Task: estimate the DFT-r2SCAN result for a Zn atom (bonded to 4 O; 3.70 Å from the defect) at interstitial H (charge +1; as a hydroxyl; nearest metals Zn at 2.4 Å, Ga at 2.6 Å, Ga at 2.6 Å, In at 3.1 Å and Zn at 3.2 Å) in amorphous InGaZnO4 of low density (5.53 g/cm³) (remark: not checked against measurements; a learned potential made the glass; without the cell's charged background, about 0.2 eV higher per unit of positive charge; with the core hole its sign may differ).
Answer: initial-state Zn 1s core-level binding energy shift relative to the Zn average in the defect-free film 0.07 eV and initial-state Zn 1s core-level binding energy shift relative to the same atom in the defect-free structure 0.06 eV